Calculated properties

With hybrid DFT (HSE06), we obtain for Ta2VO6 (space group P42/mnm) (remark: not the ground state) a calculated bandgap energy of 1.4 eV.